First-principles data

## WFe₂Pt in I4̄m2
PBEsol results
orbital contribution to the magnetic moment of the most magnetic element: 0.077 μ_B
G_Hill: 123.2 GPa
E_VRH: 320.7 GPa
elastic stiffness coefficient c11: 356.8 GPa
elastic stiffness coefficient c12: 235.3 GPa
elastic stiffness coefficient c13: 212.7 GPa

## MnAgGa₂ in P4/mmm
WC results
orbital contribution to the magnetic moment of the most magnetic element: 0.026 μ_B

## LaRuMnSi₂ in I4̄m2
PBEsol results
orbital contribution to the magnetic moment of the most magnetic element: 0.028 μ_B
ν_H: 0.266
longitudinal sound speed in the polycrystalline material: 5.831 km/s
speed of sound (shear waves, polycrystal): 3.293 km/s
Debye temperature from elastic wave velocities: 423.8 K

## MnTiF₆ in Fm3̄m
PBEsol results
remark: doubtful: the differences between the cells may be largely numerical noise or rounding
orbital contribution to the magnetic moment of the most magnetic element: 0.000 μ_B

## TiNiCo₂ in P4/mmm, P = 5 GPa
PBEsol results
orbital contribution to the magnetic moment of the most magnetic element: 0.044 μ_B

## WFe₂Ni in P4/mmm, -0.8% equibiaxial strain in (001)
PBEsol results
orbital contribution to the magnetic moment of the most magnetic element: 0.035 μ_B
energy relative to the unstrained structure: 1.490 meV atom⁻¹
half-trace of the in-plane stress tensor (compression negative): -2.941 GPa

## CoPt₂Zn in P4mm
PBEsol results
orbital contribution to the magnetic moment of the most magnetic element: 0.049 μ_B

## CrAu₃ in Pm3̄m, +2% equibiaxial strain in (001)
LDA results
orbital contribution to the magnetic moment of the most magnetic element: -0.020 μ_B
half-trace of the in-plane stress tensor (compression negative): 1.713 GPa

## TaMn₂Ga in P4/mmm, +2.4% equibiaxial strain in (001)
PBEsol results
orbital contribution to the magnetic moment of the most magnetic element: 0.040 μ_B
energy relative to the unstrained structure: 11.49 meV atom⁻¹
half-trace of the in-plane stress tensor (compression negative): 6.003 GPa

## Fe₃Al in Fm3̄m, uniaxial strain ε = -0.75% along [110]
PBEsol results
orbital contribution to the magnetic moment of the most magnetic element: 0.053 μ_B
energy relative to the unstrained structure: 0.433 meV atom⁻¹
applied uniaxial stress (σ > 0 for tension): -1.512 GPa

## NiAs-type CrTe in P63/mmc
PBEsol results
orbital contribution to the magnetic moment of the most magnetic element: 0.008 μ_B

## Ru₂FeAl in Fm3̄m, +1.6% (110) biaxial strain, out-of-plane dimension fixed
LDA results
remark: not the ground state
orbital contribution to the magnetic moment of the most magnetic element: 0.084 μ_B
energy relative to the unstrained structure: 11.51 meV atom⁻¹
half-trace of the in-plane stress tensor (compression negative): 8.827 GPa